When a surface Co atom (bonded to 9 Co, and to Ga of the adsorbate; level with the adsorbate-free surface's top heavy atom; one of 3 alike) beside the adsorbed product of the step GaMe3 → GaMe2* + Me* on uncovered (0001) face of cobalt (areal coverage of 1.19 per square nanometer) is calculated with RPBE ΔSCF on r2SCAN+rVV10 geometries (remark: its lab check passed, but had no case like this; the product may have lower forms; about the mean of a spin-split line), the Co 2p3/2 binding energy shift relative to the substrate peak is -0.10 eV.